{"compound": "P42/mnm GeO2(100) on P212121 As2O5(100)", "method": "r²SCAN+rVV10", "work per unit area to separate the interface into two free surfaces [J m-2]": 0.894, "smallest cross-interface atomic separation [Å]": 1.67, "interface dipole potential [eV]": 1.21}